Calculated properties

We ran GGA-PBEsol on a film, in (100) orientation, of RuRh$_4$Pt$_4$ (~8 Å thick, indexed on the ordered crystal's axes, outermost Pt replaced by Ni) and found that its density of states within about 0.2 eV of the Fermi level is 1.629 states/eV per atom. We ran HISS on a (110) slab of Ir$_2$ZnGa in P4/mmm (t$_{film}$ = 10.6 Å) (remark: doubtful) and found that its density of states within about 0.2 eV of the Fermi level is 0.263 states/eV per atom. When a (001) slab of BaCuGa$_2$ in Cmcm (t$_{film}$ = 7.1 Å) is calculated with r²SCAN+D3(BJ)-ATM, the density of states within about 0.2 eV of the Fermi level is 0.769 states/eV per atom. We ran HSEsol on a (001) slab of Pd$_5$AuIn$_6$ in P2/m (t$_{film}$ = 20.9 Å) and found that its density of states within about 0.2 eV of the Fermi level is 0.281 states/eV per atom. When a (101) slab of Ti$_2$IrGe$_2$ in P4/mnc (t$_{film}$ = 9.6 Å) is calculated with HSE06 hybrid DFT, the density of states within about 0.2 eV of the Fermi level is 0.411 states/eV per atom. We ran GGA-PBEsol on a (010) slab of MgLa$_2$Pt$_2$Al$_3$ in Cm (t$_{film}$ = 4.3 Å) and found that its density of states within about 0.2 eV of the Fermi level is 0.807 states/eV per atom. When WPt$_8$ in I4/mmm is calculated with optPBE-vdW, the density of states within about 0.2 eV of the Fermi level is 0.915 states/eV per atom. When Ru2CoCuAl2 in P4/mmm is calculated with SG4, the density of states within about 0.2 eV of the Fermi level is 1.087 states/eV per atom. When a (100) slab of NpPd$_2$Ge$_2$ in I4/mmm (t$_{film}$ = 4.1 Å) is calculated with mBEEF, the density of states within about 0.2 eV of the Fermi level is 1.419 states/eV per atom, the spin polarisation near the Fermi level is 54.99 % and the largest spin moment on one atom is 4.042 μB. When a film, in (110) orientation, of SrTl (thickness of about 8 Å, with substitution of the outermost Sr by Ba) is calculated with DFT-LDA (remark: doubtful), the density of states within about 0.2 eV of the Fermi level is 0.555 states/eV per atom. When a film, in (100) orientation, of HfTi$_2$Al$_2$ (ca. 7 Å thick, in the ordered crystal's own setting) is calculated with HSE06 hybrid DFT, the density of states within about 0.2 eV of the Fermi level is 0.645 states/eV per atom. We ran GGA-PBEsol on a film, in (001) orientation, of MoCo$_2$ (film thickness ca. 8 Å, {0001} surface in the underlying hexagonal setting, Ru substitution at the outermost Co positions) and found that its density of states within about 0.2 eV of the Fermi level is 1.086 states/eV per atom. When a (100) slab of SrCu$_3$Ge$_2$ in C2/m (t$_{film}$ = 21.3 Å) is calculated with BEEF-vdW, the density of states within about 0.2 eV of the Fermi level is 0.468 states/eV per atom. When the (11-20) surface of BaPdZn2 in R3m (4.4 Å film) is calculated with GGA-PBEsol, the density of states within about 0.2 eV of the Fermi level is 0.604 states/eV per atom. When a (10$\bar{1}$0) slab of AuBi$_2$Sb in R$\bar{3}$m (t$_{film}$ = 3.7 Å) is calculated with HISS (remark: doubtful), the density of states within about 0.2 eV of the Fermi level is 0.359 states/eV per atom. When a (110) slab of Mg$_5$NiZn$_4$ in P4/mmm (t$_{film}$ = 9.0 Å) is calculated with WC, the density of states within about 0.2 eV of the Fermi level is 0.381 states/eV per atom. We ran r2SCAN meta-GGA on a (10-10) film of MgRh2 (about 13 Å thick, with Al for the outermost Mg) and found that its density of states within about 0.2 eV of the Fermi level is 0.677 states/eV per atom. We ran HSE06 hybrid DFT on a (11$\bar{2}$0) slab of Pd$_2$AsTe in P$\bar{6}$m2 (t$_{film}$ = 9.9 Å) (remark: doubtful) and found that its density of states within about 0.2 eV of the Fermi level is 0.354 states/eV per atom. When a (11$\bar{2}$0) slab of lanthanum ferrite (LaFeO$_3$) in R$\bar{3}$c (t$_{film}$ = 10.9 Å) is calculated with r2SCAN meta-GGA, the density of states within about 0.2 eV of the Fermi level is 0.329 states/eV per atom, the spin polarisation near the Fermi level is -48.47 % and the largest spin moment on one atom is 3.574 μB. We ran BEEF-vdW on a sheet of Ag2RhCl6 in R-3 (1 layer) and found that its density of states within about 0.2 eV of the Fermi level is 1.353 states/eV per atom. When the (100) surface of SrZn2AlSi in I4mm (4.2 Å film) is calculated with r²SCAN+D3(BJ), the density of states within about 0.2 eV of the Fermi level is 0.405 states/eV per atom. We ran GGA-PBEsol on a (11$\bar{2}$0) slab of Fe$_2$Co$_2$Ni in R3m (t$_{film}$ = 7.4 Å) and found that its density of states within about 0.2 eV of the Fermi level is 1.189 states/eV per atom, its spin polarisation near the Fermi level is -67.92 % and its largest spin moment on one atom is 2.942 μB. We ran BEEF-vdW on a film, in (100) orientation, of YPd$_2$Ga (thickness of about 7 Å, with substitution of the outermost Ga by Al) and found that its density of states within about 0.2 eV of the Fermi level is 0.659 states/eV per atom. When a (100) slab of ScZrS in P4/nmm (t$_{film}$ = 9.0 Å) is calculated with AM05, the density of states within about 0.2 eV of the Fermi level is 0.930 states/eV per atom. We ran HSE06 hybrid DFT on Rh$_2$PdSi$_2$ in P4/mbm and found that its density of states within about 0.2 eV of the Fermi level is 0.299 states/eV per atom. We ran HSE06 hybrid DFT on a (10$\bar{1}$0) slab of Ti$_5$V$_7$ in P$\bar{3}$m1 (t$_{film}$ = 4.3 Å) and found that its density of states within about 0.2 eV of the Fermi level is 0.942 states/eV per atom. When the (100) surface of Ta3W2Mo3 in Immm (6.4 Å film) is calculated with BLYP (remark: doubtful: the cells may differ in a second way, such as a distortion that only some of them made, so their differences needn't come from the stated change), the density of states within about 0.2 eV of the Fermi level is 1.179 states/eV per atom. When the (11-20) surface of SrMgPd4Sn2 in R-3m (4.5 Å film) is calculated with r2SCAN meta-GGA (remark: doubtful), the density of states within about 0.2 eV of the Fermi level is 0.457 states/eV per atom. When a (100) slab of RhAg$_2$Zn$_5$ in I4/mmm (t$_{film}$ = 9.8 Å) is calculated with r2SCAN meta-GGA, the density of states within about 0.2 eV of the Fermi level is 0.243 states/eV per atom. When the (100) surface of Ru2PtCuAl2 in Cmmm (8.3 Å film) is calculated with BLYP, the density of states within about 0.2 eV of the Fermi level is 1.102 states/eV per atom. When a (10$\bar{1}$0) slab of Zr$_3$Ni$_4$Si$_2$ in P$\bar{6}$2m (t$_{film}$ = 10.9 Å) is calculated with r²SCAN+rVV10, the density of states within about 0.2 eV of the Fermi level is 0.868 states/eV per atom. We ran GGA-PBEsol on a (100) slab of PtSn$_2$ in P2$_1$/c (t$_{film}$ = 12.1 Å) and found that its density of states within about 0.2 eV of the Fermi level is 0.490 states/eV per atom.